Simulation summary

r2SCAN+rVV10 gives atomic I adsorbed on α-cristobalite SiO2(101) with 4.9 single silanols per nm² (coverage of 0.61 nm⁻²) a smallest H-acceptor separation among surface-donated O-H···I hydrogen bonds of 2.69 angstrom. DD-PBE0 on r2SCAN+rVV10 geometries gives B1 MgO with 1 substitutional Be on the Mg sublattice per 16-formula-unit supercell (epitaxial (111) film fully strained on VN, monoclinic Cm phase) (remark: not checked against measurements) a computed band-gap energy of 8.18 eV. one-shot HSE06 on r2SCAN+rVV10 orbitals and geometries predicts that a free-standing (110) film of 6 cation layers cut from tetragonal (P42/nmc) ZrO2 (indexed on a 3.6 × 3.6 × 5.2 Å cell, bare) (remark: not checked against measurements) has a parent bulk phase energy with the monoclinic (P21/c) bulk set to zero of 96.6 meV per cation. DFT-PBEsol gives antipolar o-ZrO₂ (Pbca) with 6.25% of cation sites occupied by Y and 6.25% by Nb (fully relaxed, single Zr₂₈Y₂Nb₂O₆₄ SQS) (remark: not checked against measurements) an energy relative to the polar o-phase (Pca2_1) of -10.2 meV per formula unit. PBEsol on rescaled r2SCAN geometries gives the Si-N pair (Si on Al's site and interstitial N) in Al (space group Fm-3m) (108-site supercell) (remark: not checked against measurements; takes r2SCAN's k-mesh correction, which is too large for this functional; only an order of magnitude, with no vibrational entropy) a log10 of the equilibrium association constant K = [XY]/([X][Y]) in dilute solution at 100 °C (pair and free-solute concentrations per host atom) of 1.6 and a log10 of the equilibrium association constant K = [XY]/([X][Y]) in dilute solution at 400 °C (pair and free-solute concentrations per host atom) of 1.4. ωB97M-V/SMD//B3LYP-D4 gives the second intermediate in the aqueous oxidation of the Si-H bond of Si(OH)3-H by peracetic acid (3 further explicit waters, etchant at 1 mol/L, multistep oxidation; at this point: adduct) a Wiberg bond index (WBI) for the Si-H bond to the departing group of 0.80, an IAO partial charge of the central Si of 1.63 e and an IAO charge on the leaving H of -0.24 e. ωB97M-V//ωB97X-D3(BJ) predicts that the gas-phase dissociation CF3CH=CHCF3⁺ → CF3CHCHCF2 + F⁺ (parent molecule: (E)-1,1,1,4,4,4-hexafluoro-2-butene) (remark: not checked against measurements) has an E_diss at 0 K of 10.80 eV. ωB97M-V//ωB97X-D3(BJ) predicts that the gas-phase ion-pair formation e⁻ + IrCp(C4H6) → Ir(C4H6)⁺ + Cp⁻ + e⁻ (ligand: butadiene) (remark: not checked against measurements) has a thermochemical threshold E_th(0 K) of 9.96 eV.